Th3Rh3Bi4 (I-43d) was studied in DFT-PBE, where its net moment equals 0.00 μB/atom.
BaCu2ThTe4 (C2/m) was studied in DFT-PBEsol, where its density equals 6.90 g/cm³.
Within DFT-r2SCAN, Au2Al (Pnma) is found to have a net moment of 0.00 μB/atom.
Tl2CO3·H2O (P1) was studied in DFT-r2SCAN, where its calculated band gap equals 3.34 eV.
Within DFT-HSE06, Cs2KCl3 (Cmcm) is found to have a calculated least direct gap of 6.08 eV.
As measured, Ag2GeS3 (Cmc21) has a density of 4.828 g/cm³ (orthorhombic, calculated from lattice parameters, X-ray). Within DFT-r2SCAN, Ag2GeS3 (Cmc2_1) is found to have a density of 4.76 g/cm³, an energy above competing phases of -4 meV/atom and a cohesive energy of 3.38 eV/atom.
Y(OH)Se (P6_3mc) was studied in r2SCAN+rVV10, where its net moment equals 0.00 μB/atom.
vanadium trifluoride (VF3) (Pnma) was studied in a test of r2SCAN+U+rVV10's magnetic order (no splitting calculated), where its mean altermagnetic splitting in HSE06 equals 0.000 eV.
BaCu6O8 (Fm-3m) was studied in DFT-r2SCAN (remark: the magnetic order is undecided), where its net moment equals 0.00 μB/atom.
BaZn(CO3)2 (P2_12_12_1) was studied in r2SCANh, where its net moment equals 0.00 μB/atom.
GdZn2 (Imma) was studied in DFT-r2SCAN, where its density equals 7.93 g/cm³, its energy above competing phases equals -41 meV/atom, its cohesive energy equals 2.73 eV/atom and its states at Fermi level equals 0.73 per eV per atom.
When Y2O3 (Ia-3) is measured, the band gap is 5.6 eV (approximate). yttrium sesquioxide (Y2O3) (R-3c) was studied in DFT-r2SCAN, where its calculated band gap equals 5.06 eV.